| formula | symmetry | functional | result |
|---|---|---|---|
| SrPb2S3 | Immm | r2SCAN+rVV10 | number of electrons in occupied 6s states per Pb atom 1.9; occupied Pb 6s band centre relative to the VBM -7.01 eV; number of electrons in occupied 6p states per Pb atom 1.5; number of electrons in occupied 3p states per S atom 4.9; occupied S 3p band centre relative to the VBM -2.21 eV |
| GaIn4Pt | #141 | DFT (r2SCAN) | number of electrons in occupied 4s states per Ga atom 1.1; occupied Ga 4s band centre relative to EF -6.51 eV; number of electrons in occupied 4p states per Ga atom 2.4; occupied Ga 4p band centre relative to EF -3.51 eV |
| B2 HgLi | - | DFT (r2SCAN) | number of electrons in occupied 5d states per Hg atom 10; occupied Hg 5d band centre relative to EF -7.66 eV |
| Cl6Li2Rh | #14 | DFT (r2SCAN) | number of electrons in occupied 4d states per Rh atom 7.4; occupied Rh 4d band centre relative to the VBM -2.81 eV; number of electrons in occupied 3p states per Cl atom 5.4; occupied Cl 3p band centre relative to the VBM -2.07 eV |
| GaTe3Y4 | #65 | r2SCAN+rVV10 | number of electrons in occupied 5s states per Te atom 1.6; occupied Te 5s band centre relative to EF -12.50 eV; number of electrons in occupied 5p states per Te atom 4.5; occupied Te 5p band centre relative to EF -4.15 eV |
| FeGaNb | #74 | DFT (r2SCAN) | number of electrons in occupied 4p states per Ga atom 2.5; occupied Ga 4p band centre relative to EF -3.51 eV |
| NaO5PTe | #2 | DFT (r2SCAN) | number of electrons in occupied 2p states per O atom 5.0; occupied O 2p band centre relative to the VBM -2.94 eV |
| GeIKO6 | #149 | DFT (r2SCAN) | number of electrons in occupied 3p states per K atom 6.0; occupied K 3p band centre relative to the VBM -9.93 eV; number of electrons in occupied 4s states per Ge atom 0.6; occupied Ge 4s band centre relative to the VBM -7.27 eV; number of electrons in occupied 4p states per Ge atom 1.0; occupied Ge 4p band centre relative to the VBM -4.11 eV |
| Cs5I6K | #12 | r2SCAN+rVV10 | number of electrons in occupied 5p states per Cs atom 6.0; occupied Cs 5p band centre relative to the VBM -6.84 eV; number of electrons in occupied 3p states per K atom 6.0; occupied K 3p band centre relative to the VBM -12.34 eV; number of electrons in occupied 5p states per I atom 5.8; occupied I 5p band centre relative to the VBM -0.37 eV |
| C13H12Br2N2Zn | #2 | r2SCAN+rVV10 | number of electrons in occupied 2p states per N atom 3.6; occupied N 2p band centre relative to the VBM -5.23 eV; number of electrons in occupied 1s states per H atom 0.7; occupied H 1s band centre relative to the VBM -5.66 eV; number of electrons in occupied 3d states per Zn atom 10; occupied Zn 3d band centre relative to the VBM -5.67 eV |
| AgBi2O6Ru | #146 | DFT (r2SCAN) | number of electrons in occupied 4d states per Ag atom 9.8; occupied Ag 4d band centre relative to the VBM -2.29 eV; number of electrons in occupied 6s states per Bi atom 1.8; occupied Bi 6s band centre relative to the VBM -9.08 eV; number of electrons in occupied 6p states per Bi atom 1.3; occupied Bi 6p band centre relative to the VBM -4.47 eV |
| FePb3Zr5 | #193 | DFT (r2SCAN) | number of electrons in occupied 6p states per Pb atom 3.0; occupied Pb 6p band centre relative to EF -2.61 eV |